{"compound": "V3Ir5", "space_group": "Amm2, no. 38", "method": "r2SCAN", "bulk modulus [GPa]": 319}
{"compound": "CaNiSi2", "space_group": "Cmcm", "method": "SevenNet-l3i5 (machine-learned potential)", "bulk modulus [GPa]": 90}
{"compound": "Ti2TaGe6", "space_group": "C222, no. 21", "method": "r2SCAN", "bulk modulus [GPa]": 139}
{"compound": "In2Ga7BN10", "space_group": "P1", "method": "PET-OMat-S (machine-learned potential)", "bulk modulus [GPa]": 164}
{"compound": "La2Zn2SiGe", "space_group": "C2/m, no. 12", "method": "r2SCAN", "bulk modulus [GPa]": 79}
{"compound": "FeIr2Pt", "space_group": "I-4m2, no. 119", "method": "PET-OMat-S (machine-learned potential)", "bulk modulus [GPa]": 177}
{"compound": "FePd2Cu", "space_group": "P4/mmm", "method": "SevenNet-0 (machine-learned potential)", "remark": "doubtful: it relaxed to a cell whose proportions differ from the given one's by over 8%", "bulk modulus [GPa]": 138}
{"compound": "Pd3AuCu2Sn8", "space_group": "Pm, no. 6", "method": "PET-MAD-S 1.6 (machine-learned potential)", "bulk modulus [GPa]": 82}
{"compound": "Cs5CuBi2", "space_group": "R-3m", "method": "MACE-MPA-0 (machine-learned potential)", "bulk modulus [GPa]": 13}
{"compound": "Co6Zn2CdSi3", "space_group": "Cmmm, no. 65", "method": "PBEsol", "remark": "doubtful: it relaxed to a cell whose proportions differ from the given one's by over 8%", "bulk modulus [GPa]": 195}
{"compound": "In3Al3P2As4", "space_group": "C222, no. 21", "method": "PBEsol", "bulk modulus [GPa]": 68}
{"compound": "FeIr2", "space_group": "C2/m", "method": "PBEsol", "remark": "not the ground state", "bulk modulus [GPa]": 287}
{"compound": "BaAgSbSe3", "space_group": "P2_1/m, no. 11", "method": "PBEsol", "bulk modulus [GPa]": 40}
{"compound": "CrPdAs", "space_group": "Pnma", "method": "MACE-MPA-0 (machine-learned potential)", "bulk modulus [GPa]": 110}
{"compound": "Pd2In3Pb", "space_group": "Fmm2, no. 42", "method": "MACE-MPA-0 (machine-learned potential)", "bulk modulus [GPa]": 65}
{"compound": "beta-NaS", "method": "SevenNet-0 (machine-learned potential)", "bulk modulus [GPa]": 22}
{"compound": "ZnAl2SiAs4", "space_group": "I-42m, no. 121", "method": "HSE06", "bulk modulus [GPa]": 76}
{"compound": "AlB2N2P", "space_group": "I-4m2", "method": "optB88-vdW", "bulk modulus [GPa]": 208}
{"compound": "Ag6TeO6", "space_group": "R-3", "method": "PBEsol", "bulk modulus [GPa]": 69}
{"compound": "HfNi2Ru4Zn", "space_group": "Amm2", "method": "HSE06", "bulk modulus [GPa]": 213}
{"compound": "Sc3Ni3Li2ZnAl3", "space_group": "Imm2, no. 44", "method": "PBEsol", "bulk modulus [GPa]": 103}
{"compound": "Y6MoO12", "space_group": "R-3, no. 148", "method": "MACE-MPA-0 (machine-learned potential)", "bulk modulus [GPa]": 136}
{"compound": "Y2AsSb", "space_group": "P63/mmc", "method": "PBEsol", "bulk modulus [GPa]": 73}
{"compound": "Rh3CoGa4", "space_group": "P4/mmm", "method": "PBEsol", "bulk modulus [GPa]": 206}
{"compound": "scheelite-type SrMoO4", "expt.": "bulk modulus = 72.6 GPa (adiabatic, Hill average from single-crystal elastic constants, ultrasonic pulse)", "method": "r2SCAN", "bulk modulus [GPa]": 73}
{"compound": "Y4CoIrPd", "space_group": "P2/m", "method": "PET-OMat-S (machine-learned potential)", "bulk modulus [GPa]": 81}
{"compound": "Al2B5N7", "space_group": "C2", "method": "PET-OMat-S (machine-learned potential)", "bulk modulus [GPa]": 293}
{"compound": "TiTaGe", "space_group": "I4/mmm, no. 139", "method": "PET-OMat-S (machine-learned potential)", "bulk modulus [GPa]": 142}
{"compound": "TaNb3C2", "space_group": "Pmc2_1, no. 26", "method": "PBEsol", "bulk modulus [GPa]": 249}
{"compound": "BaLaCuS3", "space_group": "P2_1/m, no. 11", "method": "PBEsol", "bulk modulus [GPa]": 56}
{"compound": "Pt5Cu", "space_group": "C2/m", "method": "PBEsol", "bulk modulus [GPa]": 268}
{"compound": "SrSbVO5", "space_group": "P-1", "method": "PET-OMat-S+D3(BJ) (machine-learned potential)", "bulk modulus [GPa]": 38}